crystal, space group, system, theory, remark, result
ordered MgSn0.5Si0.5P2, I-4, hydrogen at an interstitial site, r²SCAN with HSE06 band edges, -, (+/-) level relative to the valence band maximum 1.59 eV; (+/-) level's depth below the conduction band minimum 0.75 eV
disilicon dinitride oxide, Cmc2_1, carbon on the silicon site, r²SCAN with HSE06 band edges, -, (+/0) level relative to the valence band maximum 0.54 eV; (+/0) level's depth below the conduction band minimum 6.06 eV; (0/2-) level relative to the valence band maximum 5.23 eV; (0/2-) level's depth below the conduction band minimum 1.38 eV
Bi3TaO7, P-1, interstitial Ta, r²SCAN with HSE06 band edges, further charges may be stable, (5+/4+) level relative to the valence band maximum 2.42 eV; (5+/4+) level's depth below the conduction band minimum 1.30 eV; (4+/+) level relative to the valence band maximum 2.57 eV; (4+/+) level's depth below the conduction band minimum 1.16 eV
strontium titanate, R-3c, lanthanum on the strontium site, r²SCAN with HSE06 band edges, "By its imaginary polar vibration the perfect crystal would distort at 0 K, and these numbers are for the undistorted form", (+/0) level relative to the valence band maximum 3.40 eV; (+/0) level's depth below the conduction band minimum 0.00 eV
Mg2InSbN4, Pmn21, Sn on In's site, HSE06 hybrid DFT, -, (+/0) level relative to the valence band maximum 2.21 eV; (+/0) level's depth below the conduction band minimum 0.03 eV
YPSe3S, P-1, "selenium vacancy defect, site 2i at 0.12 0.53 0.77", DD-RSH-CAM, further charges may be stable, (2+/+) level relative to the valence band maximum 0.36 eV; (2+/+) level's depth below the conduction band minimum 2.23 eV; (+/0) level relative to the valence band maximum 0.83 eV; (+/0) level's depth below the conduction band minimum 1.76 eV
Mg2CdO3, P-3m1, Mg vacancy, r²SCAN with HSE06 band edges, -, (-/2-) level relative to the valence band maximum 1.63 eV; (-/2-) level's depth below the conduction band minimum 2.02 eV
AgMg2InTe4, I-42m, Te vacancy, DD-RSH-CAM, -, (2+/0) level relative to the valence band maximum 1.06 eV; (2+/0) level's depth below the conduction band minimum 1.47 eV; (0/-) level relative to the valence band maximum 2.34 eV; (0/-) level's depth below the conduction band minimum 0.19 eV; (-/2-) level relative to the valence band maximum 2.44 eV; (-/2-) level's depth below the conduction band minimum 0.09 eV